Computed values

OH-terminated amorphous HfO₂ (6.7 OH nm⁻²), (cyclopentadienyl)tris(dimethylamido)hafnium adsorbed on a full inhibitor layer of 1,3-dimethylimidazol-2-ylidene (bound by IMe + H* → C5H9N2*; 0.8 per nm²), simulation cell cross-section 1.19 nm²; transition-state theory on rev-vdW-DF2//r2SCAN+rVV10 (remark: not checked against measurements; it binds more strongly between the inhibitors; one patch of a glass that a learned potential made; with estimated vibrations); log10 of the rate constant for non-dissociative desorption in s⁻¹ at 150 °C 11.4
dried a-SiO₂ with strained, exposed Si sites and 1.4 free OH/nm², H2 adsorbed on a full inhibitor layer of aniline (bound by aniline → C6H6N* + H*; 1.4 per nm²), simulation cell cross-section 1.45 nm²; transition-state theory on rev-vdW-DF2//r2SCAN+rVV10 (remark: r2SCAN+rVV10 missed its lab check on layers' densities and losses; one patch of a glass that a learned potential made; the slab has a lower form); log10 of the rate constant for non-dissociative desorption in s⁻¹ at 450 °C 13.2
a-Si₃N₄ surface bearing 4.3 NH₂ groups and 4.3 NH groups per nm², MoCl5 adsorbed on a full inhibitor layer of butyltrihydroxysilane (bound by Si(nBu)(OH)3 + NH2* → SiC4H11O3* + NH3; 3.4 per nm²), simulation cell cross-section 1.16 nm²; transition-state theory on r2SCAN+rVV10 (remark: not checked against measurements; its electronic state is in doubt; one patch of a glass that a learned potential made; the slab has a lower form; with estimated vibrations); log10 of the rate constant for non-dissociative desorption in s⁻¹ at 250 °C 12.3
amorphous MoO3 with 4.1 OH per nm² (a model of molybdenum's native oxide), carrying the product of O-H* + Ru(dmpd)2 → O-Ru(dmpd)* + Hdmpd, H2 adsorbed, simulation cell cross-section 1.46 nm²; transition-state theory on HSE06-D3(BJ)//r2SCAN+rVV10 (remark: not checked against measurements; one patch of a glass that a learned potential made; the precursor's own reaction is doubtful); log10 of the rate constant for non-dissociative desorption in s⁻¹ at 150 °C 12.6; log10 of the rate constant for non-dissociative desorption in s⁻¹ at 250 °C 12.8; log10 of the rate constant for non-dissociative desorption in s⁻¹ at 350 °C 12.9; log10 of the rate constant for non-dissociative desorption in s⁻¹ at 450 °C 13.0
bare TiN(100), tricarbonyl(1,3-cyclohexadiene)ruthenium adsorbed on a full inhibitor layer of 3-hexyne (bound by hexyne → C6H9* + ½ H2; 2.8 per nm²), 1.78 nm² cell; transition-state theory on optB88-vdW//r2SCAN+rVV10 (remark: not checked against measurements; with estimated vibrations); log10 of the rate constant for non-dissociative desorption in s⁻¹ at 150 °C 11.4
clean Ru(0001) surface, triisobutylaluminium adsorbed on a full inhibitor layer of butanethiol (bound by BuSH → C4H9S* + ½ H2; 5.7 per nm²), less one molecule per cell,, simulation cell cross-section 1.57 nm²; transition-state theory on rev-vdW-DF2//r2SCAN+rVV10 (remark: not checked against measurements; with estimated vibrations); log10 of the rate constant for non-dissociative desorption in s⁻¹ at 150 °C 12.5
bare Cu(111), HfCl4 adsorbed on a full inhibitor layer of isopropanol (bound by iPrOH → C3H7O* + ½ H2; 3.4 per nm²), 1.48 nm² cell; transition-state theory on optB88-vdW//r2SCAN+rVV10 (remark: not checked against measurements; the adsorbed precursor has a lower state, perhaps behind a barrier; with estimated vibrations); log10 of the rate constant for non-dissociative desorption in s⁻¹ at 150 °C 10.8; log10 of the rate constant for non-dissociative desorption in s⁻¹ at 250 °C 11.9; log10 of the rate constant for non-dissociative desorption in s⁻¹ at 350 °C 12.6
clean W(110) surface, (cyclopentadienyl)tris(dimethylamido)zirconium adsorbed on a full inhibitor layer of butanethiol (bound by BuSH → C4H9S* + ½ H2; 6.1 per nm²), less one molecule per cell,, simulation cell cross-section 1.48 nm²; transition-state theory on r2SCAN+rVV10 (remark: not checked against measurements; the reference layer relaxed to a lower form; with estimated vibrations); log10 of the rate constant for non-dissociative desorption in s⁻¹ at 150 °C 12.8